Calculated properties

Calculations on H elimination from adsorbed SiH$_{2}$Cl$_{2}$ to adsorbed SiHCl$_{2}$ on Si-terminated IrSi(011) (lattice axes b < a < c) carrying 8.9 Cl/nm² (1.57 nm² surface supercell) with r²SCAN+rVV10//rev-vdW-DF2 (remark: the same calculation in rev-vdW-DF2 missed its lab check on clean surfaces' barriers; the layer rearranges into a higher form than its reference, and a lower one may exist; an adsorbed state may be short-lived) yield an E$_{TS}$ − E(separately adsorbed products) of 1.73 eV.
Calculations on H$_{2}$* + Cl* → HCl* + H* on Co/Si-terminated CoSi(100) with a Cl precoverage of 8.5 per nm² (1.17 nm² surface supercell) with optB88-vdW//rev-vdW-DF2 (remark: the same calculation in rev-vdW-DF2 missed its lab check on clean surfaces' barriers; the surface itself rearranges; the barrier may be too high, as the path starts above the reactants' lowest state) yield an E$_{TS}$ − E(separately adsorbed products) of 1.22 eV.
Calculations on the reaction Si2H6* → 2 SiH3* on Ru/Si-terminated CsCl-type RuSi(110) precovered with 2.1 tmm per nm² (0.97 nm² cell, tmm: trimethylenemethane) with rev-vdW-DF2 (remark: this method missed its lab check on clean surfaces' barriers) yield an E$_{TS}$ − E(separately adsorbed products) of 1.28 eV, a saddle-point energy with respect to the gaseous reactant of -1.80 eV and a change in transition-state energy from the clean surface, with both energies relative to the gas of 0.10 eV.
With optB88-vdW//rev-vdW-DF2, we obtain for the transfer of one hydrogen atom from CH$_{3}$CH$_{2}$I* to the surface, leaving CH$_{2}$CH$_{2}$I*, on Mo(110) initially covered with 2.3 Cp rings/nm² (1.75 nm² surface supercell) (remark: the same calculation in rev-vdW-DF2 missed its lab check on clean surfaces' barriers; an adsorbed state may be short-lived; the saddle is mainly another motion than the bond's breaking; further bonds break past the saddle; the top lies below the separated reactants or products) an E$_{TS}$ − E(separately adsorbed products) of -0.02 eV.